Simulation summary

compound, space group, theory, remark, energy relative to the Cm structure [meV/atom]
stishovite (SiO2), P4_2/mnm, DFT-LDA, doubtful: it includes the strain energy of another functional's geometry, -40.73
ZnAl intermetallic, R-3m, r²SCAN, doubtful: it includes the strain energy of another functional's geometry, -3.82